Calculated properties

| Formula | Symmetry | Theory | Result |
|---|---|---|---|
| tetragonal AlCoF₆Li | P4₂nm | r2SCAN+U | Co quadrupolar coupling magnitude 102 MHz; highest Co NQR frequency 21.7 MHz; Vzz(Al) 0.40 ×10²¹ V/m²; electric field gradient asymmetry η at the aluminum nucleus 0.93; Al quadrupolar coupling magnitude 1.43 MHz; highest Al NQR frequency 0.384 MHz |
| Ag8InGa2 | C2/m | r2SCAN meta-GGA | Ga quadrupolar coupling magnitude 9.36 MHz; highest Ga NQR frequency 4.74 MHz |
| tetragonal F₈Mn₂Zr | I4̄ | r2SCAN+U | Zr quadrupolar coupling magnitude 31.0 MHz; highest Zr NQR frequency 9.30 MHz |
| monoclinic CeCsKS₃ | C2/c | r2SCAN+rVV10 | K quadrupolar coupling magnitude 2.15 MHz; highest K NQR frequency 1.10 MHz; Vzz(Ce) 14.7 ×10²¹ V/m²; electric field gradient asymmetry η at the cerium nucleus 0.04 |
| monoclinic C₇H₆BNO₃ | P2₁/c | r2SCAN+rVV10 | N quadrupolar coupling magnitude 5.57 MHz; highest N NQR frequency 5.32 MHz |
| tetragonal Al₂AuRu | P4/mmm | r2SCAN meta-GGA | Al quadrupolar coupling magnitude 1.11 MHz; highest Al NQR frequency 0.333 MHz |
| ScZr2Rh5 | Pbam | r2SCAN meta-GGA | Zr quadrupolar coupling magnitude 4.35 MHz; highest Zr NQR frequency 1.30 MHz |
| LaMnInSe3 | Pnma | r2SCAN+rVV10 | Mn quadrupolar coupling magnitude 29.4 MHz; highest Mn NQR frequency 8.31 MHz; Vzz(In) -3.56 ×10²¹ V/m²; electric field gradient asymmetry η at the indium nucleus 0.11; In quadrupolar coupling magnitude 66.4 MHz; highest In NQR frequency 11.1 MHz |
| orthorhombic AlHf₄N₂ | Cmcm | r2SCAN meta-GGA | N quadrupolar coupling magnitude 0.643 MHz; highest N NQR frequency 0.608 MHz |
| monoclinic Au₂Cs₂Na | C2/c | r2SCAN meta-GGA | Na quadrupolar coupling magnitude 2.13 MHz; highest Na NQR frequency 1.23 MHz |
| tetragonal CoGeTa₄ | P4/mcc | r2SCAN meta-GGA | Co quadrupolar coupling magnitude 50.7 MHz; highest Co NQR frequency 10.9 MHz; Vzz(Ge) 10.8 ×10²¹ V/m²; electric field gradient asymmetry η at the germanium nucleus 0.00; Ge quadrupolar coupling magnitude 51.1 MHz; highest Ge NQR frequency 8.52 MHz |
| orthorhombic InNOZn | Pca2₁ | r2SCAN meta-GGA | In quadrupolar coupling magnitude 163 MHz; highest In NQR frequency 27.1 MHz; Vzz(O) 0.99 ×10²¹ V/m²; electric field gradient asymmetry η at the oxygen nucleus 0.18; O quadrupolar coupling magnitude 0.610 MHz; highest O NQR frequency 0.182 MHz |